Computed values

Formula; Symmetry; System; Theory; Remark; Defect formation energy [eV]
YbP; Fm-3m; neutral Yb vacancy, 32-atom cell, Yb-rich; HSE06; doubtful: it includes the strain energy of another functional's geometry; 6.05
Sn4S3SeTe4; P3m1, no. 156; neutral tin vacancy (site 1 of 4), 36-atom simulation cell, with respect to the elemental phases; PET-OMat-S (machine-learned potential); doubtful: it includes the strain energy of another functional's geometry; 0.94
Nb2WSi3C6; P3m1, no. 156; neutral carbon vacancy (site 5 of 6), 48-atom simulation cell, with respect to the elemental phases; r²SCAN; -; 1.01
CsTe2O6; Fd-3m, no. 227; neutral cesium interstitial, 36-atom simulation cell, with respect to the elemental phases; HSE06; doubtful: it includes the strain energy of another functional's geometry; 1.19
ZnMnAsO; P4/nmm, no. 129; neutral arsenic vacancy, 32-atom simulation cell, with respect to the elemental phases; PBEsol; doubtful; 1.12
BaZn3Ga; I4mm; neutral Ba vacancy, 25-atom cell, from the pure elements; r²SCAN; -; 3.07
La2Cr2CSi2; I4/mmm, no. 139; neutral lanthanum vacancy, 35-atom simulation cell, with respect to the elemental phases; HSE06; doubtful: it includes the strain energy of another functional's geometry; 3.21
InAl2PAs2; P3m1, no. 156; neutral arsenic-on-indium antisite defect (next to 3 As and 1 P), 48-atom simulation cell, with respect to the elemental phases; PET-OMat-S (machine-learned potential); -; 1.28
MgCd2SnO4; Amm2, no. 38; neutral cadmium-on-magnesium antisite defect, 32-atom simulation cell, with respect to the elemental phases; r2SCAN+D3(BJ); doubtful: a label or description may not fit the structure that was computed; 3.37
SnGe3Se8; C2; neutral Ge vacancy (site 1 of 2), 36-atom cell, from the pure elements; HSE06; -; 2.93
ordered Ga0.125Al0.875Sb; P1, no. 1; neutral aluminum vacancy (site 2 of 7), 48-atom simulation cell, with respect to the elemental phases; AM05; doubtful: it includes the strain energy of another functional's geometry; 2.52
Y2Pt3CuGe4; P-4m2, no. 115; neutral yttrium-on-platinum antisite defect (5-fold site), 30-atom simulation cell, with respect to the elemental phases; PBEsol; -; 2.66
CdHgSeTe; P3m1; neutral Hg-on-Te antisite (next to 1 Cd and 3 Hg), 32-atom cell, from the pure elements; LDA; doubtful: it includes the strain energy of another functional's geometry; 2.58
Y3PtGa3; P-1; neutral H interstitial, 28-atom cell, from the pure elements; r²SCAN; -; -0.68
Pd2AuAgSn4; P-3m1; neutral Au vacancy, 32-atom cell, from the pure elements; rev-vdW-DF2; doubtful: it includes the strain energy of another functional's geometry; 0.60
Sr2Pd4GeAs3; P-4m2; neutral Sr vacancy, 30-atom cell, from the pure elements; PET-OMat-S (machine-learned potential); -; 3.42